Computed values

With transition-state theory on rev-vdW-DF2//r2SCAN+rVV10, we obtain for the reaction [C6H5N]H* + ZnEt2 → [C6H5N]ZnEt* + C2H6 (ZnEt2 = diethylzinc) at a full inhibitor layer of aniline (bound by aniline → C6H6N* + ½ H2; 4.5 per nm²), less one molecule per cell, on bare TiN(100) (1.78 nm² cell, gas at 10 Pa) (remark: not checked against measurements; with estimated vibrations) a log10 of the reaction probability per collision (250 °C) of -13.8.
Calculations on the reaction [C4H9S]* + MoO2Cl2 → Cl* + [C4H9S]MoO2Cl at a full inhibitor layer of butanethiol (bound by BuSH + OH* → C4H9S* + H2O; 3.8 per nm²) on m-HfO2(-111) with surface hydroxyls present as bridging OH (2.3 nm⁻²) and terminal OH (2.3 nm⁻²) (A = 1.31 nm², P = 10 Pa) with transition-state theory on optB88-vdW//r2SCAN+rVV10 (remark: not checked against measurements; a higher saddle may lie on the way; no saddle was found; the products lie above the transition state; with estimated vibrations) yield a log10 of the reaction probability per collision (400 °C) of -2.6.